DFT results

LaAl2P (space group P6222) by LDA → DOS near EF (about ±0.4 eV) 0.592 states/eV per atom
RhRu₁₁ (space group Amm2), (010)-plane biaxial strain: +1.2% by GGA-PBEsol → DOS near EF (about ±0.4 eV) 0.845 states/eV per atom, energy relative to the unstrained structure 8.537 meV atom⁻¹, mean in-plane stress σ∥ (positive = tensile) 8.261 GPa
MgO₄Ti₂ spinel (space group Fd3̄m), under biaxial strain of +2% in the (001) plane, other dimensions fixed by GGA-PBEsol → DOS near EF (about ±0.4 eV) 0.609 states/eV per atom, spin polarization near EF 10.78 %, maximum local spin moment 0.174 Bohr magnetons
CoFeMnNi (space group Pmm2), +1.6% [100] uniaxial strain, lateral dimensions fixed by GGA-PBEsol → DOS near EF (about ±0.4 eV) 1.245 states/eV per atom, maximum local spin moment 2.417 Bohr magnetons, energy relative to the unstrained structure 2.976 meV atom⁻¹, uniaxial stress (tension positive) 5.697 GPa
Nb5TiN6 (space group P-3m1) by WC → DOS near EF (about ±0.4 eV) 0.468 states/eV per atom
Pt3NiSi4 (space group Pmc21), -0.75% biaxial strain in the (001) plane by GGA-PBE → DOS near EF (about ±0.4 eV) 0.272 states/eV per atom, mean in-plane stress σ∥ (positive = tensile) -2.076 GPa
WMoSi4 (space group Cmme), +2% biaxial strain in the (010) plane by rVV10 → DOS near EF (about ±0.4 eV) 0.123 states/eV per atom
AgCoGa (space group P3m1), nonmagnetic calculation by vdW-DF-cx → DOS near EF (about ±0.4 eV) 0.966 states/eV per atom, relative energy (reference: run with ferromagnetic initial moments) 50.32 meV per Co atom
HfN₆TiZr₄ (space group Cm), under biaxial strain of -3.6% in the (100) plane, other dimensions fixed by GGA-PBE → DOS near EF (about ±0.4 eV) 0.279 states/eV per atom, energy relative to the unstrained structure 60.73 meV atom⁻¹, mean in-plane stress σ∥ (positive = tensile) -25.36 GPa
ordered W₀.₅Mo₀.₅SiC₂ (space group P3m1), P3m1 atomic arrangement with 40% mixed pairs by GGA-PBEsol → DOS near EF (about ±0.4 eV) 0.419 states/eV per atom, ΔE relative to the P3m1 ordered structure (20% unlike pairs) 100.3 meV atom⁻¹
WMoN2 (space group P3m1), P3m1 order with 12% unlike pairs by PBE+SOC → DOS near EF (about ±0.4 eV) 0.390 states/eV per atom
Ta5NbN6 (space group Cm) by PW91 (remark: doubtful) → DOS near EF (about ±0.4 eV) 0.118 states/eV per atom
N₇Ti₄Zr₃ (space group C2/m) by r²SCAN → DOS near EF (about ±0.4 eV) 0.405 states/eV per atom
ordered Hf₀.₃₇₅Ti₀.₆₂₅N (space group P2/m), (001)-plane biaxial strain: +2% by r2SCAN+rVV10 → DOS near EF (about ±0.4 eV) 0.399 states/eV per atom
AgInO (space group Cmme) by GGA-PBE (remark: doubtful: the average over energy may be far from the value at the Fermi level itself, and can even change the other way) → DOS near EF (about ±0.4 eV) 0.130 states/eV per atom
NbV2ReS8 (space group P3m1) by LDA → DOS near EF (about ±0.4 eV) 0.708 states/eV per atom
Si₁₀VW₄ (space group I4/mmm), (100)-plane biaxial strain: +1% by GGA-PBE → DOS near EF (about ±0.4 eV) 0.219 states/eV per atom, energy relative to the unstrained structure 3.521 meV atom⁻¹, mean in-plane stress σ∥ (positive = tensile) 4.215 GPa
ordered Hf₃Ta₀.₅Nb₀.₅C₄ (space group C2/m) by rev-vdW-DF2 → DOS near EF (about ±0.4 eV) 0.219 states/eV per atom
Al₃S₄ (space group Fd3̄m), +3.38% shear, axes [001] and [110] by GGA-PBEsol → DOS near EF (about ±0.4 eV) 0.230 states/eV per atom, energy relative to the unstrained structure 1.923 meV atom⁻¹, τ 0.999 GPa
Ge3Ga2Se6 (space group R3m) by MS2 → DOS near EF (about ±0.4 eV) 0.206 states/eV per atom
EuNaZn₂ (space group P4/mmm), under an applied pressure of 1 GPa by GGA-PBE → DOS near EF (about ±0.4 eV) 1.096 states/eV per atom, maximum local spin moment 6.565 Bohr magnetons
AlGa₅N₅P (space group P3m1), +1.5% shear, axes [11̄00] and [112̄0] by revPBE+D3(BJ) → DOS near EF (about ±0.4 eV) 0.046 states/eV per atom
HfSSe₃V (space group P3m1), nonmagnetic calculation by PBE+D3(BJ) → DOS near EF (about ±0.4 eV) 0.502 states/eV per atom, energy difference E − EFM (reference initialized as FM) 81.97 meV per V atom
Co₃FeS₈ (space group R3̄) by GGA-PBE → DOS near EF (about ±0.4 eV) 0.527 states/eV per atom, spin polarization near EF 36.60 %, maximum local spin moment 0.660 Bohr magnetons
CdFe₂O₈Sb₂Sr₂ (space group I4/mmm) by optB88-vdW (remark: doubtful: the average over energy may be far from the value at the Fermi level itself, and can even change the other way) → DOS near EF (about ±0.4 eV) 0.335 states/eV per atom, spin polarization near EF -53.10 %
SnZnO2 (space group P4mm), at 1 GPa by r2SCAN+D3(BJ) → DOS near EF (about ±0.4 eV) 0.139 states/eV per atom
orthorhombic PtSi (space group Pnma) by PBEsol+SOC → DOS near EF (about ±0.4 eV) 0.265 states/eV per atom
Ga₄In₂N₃Sb₃ (space group Cm) by GGA-PBEsol (remark: doubtful) → DOS near EF (about ±0.4 eV) 0.257 states/eV per atom
NbWMo2Se8 (space group Imm2) by GFN1-xTB (tight binding) → DOS near EF (about ±0.4 eV) 0.327 states/eV per atom
N₆Ta₃VW₂ (space group Pmm2), under biaxial strain of +3% in the (001) plane, other dimensions fixed by GGA-PBEsol → DOS near EF (about ±0.4 eV) 0.372 states/eV per atom, energy relative to the unstrained structure 49.08 meV atom⁻¹, mean in-plane stress σ∥ (positive = tensile) 24.28 GPa
C₆Mo₃VW₂ (space group P3m1) by GGA-PBE → DOS near EF (about ±0.4 eV) 0.333 states/eV per atom
Ba₂CuO₆Sb₂ (space group I4/mmm) by r²SCAN → DOS near EF (about ±0.4 eV) 0.126 states/eV per atom